When an In atom (with a share of the trapped electrons; neighbours O at 2.16, 2.22, 2.24, 2.27 and 2.36 Å; nearest metal Ga at 2.76 Å; 4.39 Å from the defect) at interstitial H (charge -1; as a hydroxyl; nearest metals Zn at 2.3 Å, Zn at 2.5 Å, In at 2.6 Å, In at 2.6 Å and Ga at 3.0 Å) in amorphous InGaZnO4 (cooled at 3 K/ps) is calculated with LAK ΔSCF on r2SCAN geometries (remark: not checked against measurements; a learned potential made the glass; it may ionize in a larger cell; metals trap two of the electrons, and in HSE06 such forms are almost never as stable as charge +1; without the cell's charged background, about 0.2 eV higher per unit of positive charge), the core-electron binding energy shift ΔCEBE of In 3d from the In mean in the defect-free film is -1.07 eV. We ran LAK ΔSCF on r2SCAN geometries on an In atom (neighbours O at 2.11, 2.12, 2.22, 2.35 and 2.37 Å; H at 1.94 Å; nearest metal In at 3.29 Å; 1.94 Å from the defect) at an O vacancy holding one H (charge +1; as H on metal; the missing O was bonded to 3 In; nearest metals In at 1.9 Å, In at 2.2 Å, In at 2.8 Å, In at 3.3 Å and In at 3.6 Å) in amorphous In-Ga-Zn oxide (In:Ga:Zn = 10:1:1) (remark: not checked against measurements; a learned potential made the glass; without the cell's charged background, about 0.2 eV higher per unit of positive charge) and found that its core-electron binding energy shift ΔCEBE of In 3d from the In mean in the defect-free film is 0.25 eV. We ran LAK ΔSCF on r2SCAN geometries on an In atom (neighbours O at 2.14, 2.16, 2.17, 2.23, 2.28 and 2.31 Å; nearest metal Zn at 2.79 Å; 3.24 Å from the defect) at interstitial H (charge +1; as a hydroxyl; nearest metals Zn at 2.3 Å, Ga at 2.4 Å, Ga at 2.7 Å, Zn at 2.9 Å and Zn at 3.1 Å) in amorphous In-Ga-Zn-O (In:Ga:Zn = 1:1:2) (remark: not checked against measurements; a learned potential made the glass; includes a lasting rearrangement of the glass; without the cell's charged background, about 0.2 eV higher per unit of positive charge) and found that its core-electron binding energy shift ΔCEBE of In 3d from the In mean in the defect-free film is 0.01 eV. When an In atom (with a share of the trapped electrons; neighbours O at 2.19, 2.30, 2.31, 2.38 and 2.53 Å; nearest metal In at 3.03 Å; 1.86 Å from the defect) at an O vacancy (charge 0; the missing O was bonded to 4 In; nearest metals In at 1.9 Å, In at 2.1 Å, In at 2.2 Å, In at 2.6 Å and In at 3.6 Å) in amorphous In-Ga oxide (In:Ga = 2:1) is calculated with LAK ΔSCF on r2SCAN geometries (remark: not checked against measurements; a learned potential made the glass; it may ionize in a larger cell), the core-electron binding energy shift ΔCEBE of In 3d from the In mean in the defect-free film is -0.40 eV.